{"compound": "diffusion of the pair of substitutional Sn and a vacancy on Si sites along the coincidence interface of tetragonal MoSi2(110) with Ti-terminated TiN(111)", "system": "matched at 4:9 surface cells, rotated by 0.1°, TiN strained by 0.9% and 0.6%", "method": "RPBE", "remark": "the same calculation in r2SCAN missed its lab check; an idealized interface; may be too low, as the bulk's cell is small", "migration barrier in the easiest direction minus the bulk's, plus the segregation energy [eV]": 0.06}